First-principles data

Formula; System; Functional; Remark; Result
amorphous In-Ga-Zn-O (In:Ga:Zn = 2:1:1); "Zn atom (bonded to 4 O; 3.91 Å from the defect) at an O vacancy (charge 0; the missing O was bonded to 1 In and 2 Ga; nearest metals In at 1.6 Å, Ga at 1.7 Å, Ga at 2.2 Å, Zn at 3.4 Å and Zn at 3.5 Å)"; HSE06 on r2SCAN geometries; "such values missed their lab check; a learned potential made the glass"; nuclear quadrupole coupling constant C_Q of ⁶⁷Zn -19.8 MHz
amorphous In-Zn oxide (In:Zn = 1:5); "Zn atom (bonded to 4 O; 3.95 Å from the defect) at interstitial H (charge -1; as H on metal; nearest metals Zn at 1.6 Å, In at 1.9 Å, Zn at 2.2 Å, Zn at 3.1 Å and In at 3.2 Å)"; r²SCAN; "such values missed their lab check; a learned potential made the glass; usually not the lowest form at this charge; includes a lasting rearrangement of the glass; the sign means little, as η is near 1"; "nuclear quadrupole coupling constant C_Q of ⁶⁷Zn 22.6 MHz; asymmetry parameter η of the electric field gradient tensor 0.97"
amorphous In-Zn oxide (In:Zn = 1:1); "Zn atom (bonded to 4 O; 3.81 Å from the defect) at an O vacancy holding one H (charge +1; as H on metal; the missing O was bonded to 3 In; nearest metals In at 1.9 Å, In at 2.3 Å, In at 2.6 Å, Zn at 3.3 Å and Zn at 3.3 Å)"; r²SCAN; "such values missed their lab check; a learned potential made the glass; includes a lasting rearrangement of the glass"; "nuclear quadrupole coupling constant C_Q of ⁶⁷Zn 35.0 MHz; asymmetry parameter η of the electric field gradient tensor 0.51"
amorphous In-Ga-Zn-O (In:Ga:Zn = 2:1:3); "Zn atom (bonded to 4 O; to 5 O without the defect; 3.98 Å from the defect) at an O vacancy holding two H (charge 0; as two H on metals; the missing O was bonded to 1 Ga and 3 Zn; nearest metals Zn at 1.9 Å, Zn at 2.0 Å, Zn at 2.5 Å, Ga at 3.2 Å and Zn at 3.3 Å)"; r²SCAN; "such values missed their lab check; a learned potential made the glass"; "nuclear quadrupole coupling constant C_Q of ⁶⁷Zn -18.9 MHz; asymmetry parameter η of the electric field gradient tensor 0.65"